{"compound": "a free-standing (001) film of 6 cation layers cut from α-PbO2-type (Pbcn) GeO2", "system": "indexed on a 4.3 × 5.3 × 4.8 Å cell, 2×1 cell, with 5 H2O taken up on each face per 46 Å² cell", "method": "r2SCAN+rVV10", "remark": "not checked against measurements", "effective coordination number in cation layer 1 (counted from the surface, mean of both faces)": 6.0, "effective coordination number in cation layer 2 (counted from the surface, mean of both faces)": 6.0, "effective coordination number in cation layer 3 (counted from the surface, mean of both faces)": 6.0}
{"compound": "free-standing (101) slab of tetragonal (P42/nmc) ZrO2 with 6 cation layers", "system": "H2O adsorbed on both surfaces at 2 per 45 Å² each, indexed to lattice parameters 3.6, 3.6 and 5.2 Å", "method": "r2SCAN+rVV10", "remark": "not checked against measurements", "effective coordination number in cation layer 1 (counted from the surface, mean of both faces)": 5.8, "effective coordination number in cation layer 2 (counted from the surface, mean of both faces)": 6.3, "effective coordination number in cation layer 3 (counted from the surface, mean of both faces)": 6.5}
{"compound": "free-standing wurtzite (P6_3mc) AlN(0001) slab with 6 cation layers", "system": "2×2 supercell, 1 NH2⁻ adsorbed on the positive surface and as many H⁺ on the negative surface per 33 Å² cell", "method": "r2SCAN+rVV10", "remark": "not checked against measurements; without spin, though a triplet is lower in r2SCAN+rVV10; it may have no barrier to the lower form; only metastable", "effective coordination number in cation layer 1 (counted from the polarization's positive face)": 3.5, "effective coordination number in cation layer 2 (counted from the polarization's positive face)": 3.9, "effective coordination number in cation layer 3 (counted from the polarization's positive face)": 3.8, "effective coordination number in cation layer 4 (counted from the polarization's positive face)": 3.9, "effective coordination number in cation layer 5 (counted from the polarization's positive face)": 3.9, "effective coordination number in cation layer 6 (counted from the polarization's positive face)": 3.8}